DFT results

At the r2SCAN meta-GGA level, a Zn atom (bonded to 4 O; 3.71 Å from the defect) at an O vacancy (charge 0; the missing O was bonded to 1 In, 1 Ga and 1 Zn; nearest metals In at 1.4 Å, Ga at 1.6 Å, Zn at 2.3 Å, Zn at 2.8 Å and Zn at 3.0 Å) in a-InGaZnO4 (remark: not checked against measurements; a learned potential made the glass; with the core hole its sign may differ) shows an initial-state Zn 1s core-level shift (CLS) from the mean Zn binding energy in the defect-free film of 0.35 eV and an initial-state Zn 1s core-level binding energy shift relative to the same atom in the defect-free structure of 0.14 eV.